GGA-PBEsol predicts that CaPbGeO$_4$ [#43] has an avg. distance from Pb to its 6 NNs of 2.562 angstrom.

HSE predicts that Ba2PbSrO4 [Cmmm] has an avg. distance from Pb to its 6 NNs of 2.726 angstrom.

r²SCAN predicts that Sr2PbZr3F18 [Immm] has an avg. distance from Pb to its 6 NNs of 2.445 angstrom.

r²SCAN gives PbGe$_3$O$_8$ [#3] an avg. distance from Pb to its 6 NNs of 2.139 angstrom and an avg. distance from Ge to its 6 NNs of 1.918 angstrom.

HSE predicts that BaPb$_2$SrO$_4$ [#65] has an avg. distance from Pb to its 6 NNs of 2.636 angstrom.

r²SCAN gives RuBiPb [Fdd2] an avg. distance from Pb to its 6 NNs of 3.037 angstrom.

r²SCAN gives Sr$_2$PbC$_3$O$_9$ [#5] an avg. distance from Pb to its 6 NNs of 2.698 angstrom and an avg. distance from Sr to its 6 NNs of 2.514 angstrom.